First-principles data

Mg3Zn3S2Te3Se (space group No. 8), -2% uniaxial strain along [010] | DFT-PBEsol | lowest optical phonon at the zone centre (negative if imaginary) 31.42 cm⁻¹ | mean electronic relative permittivity 6.421 | long-wavelength refractive index (mean over directions) 2.534
yttrium orthoaluminate (space group No. 156) | DFT-r2SCAN | hole mass (harmonic mean over directions) 1.335 m_e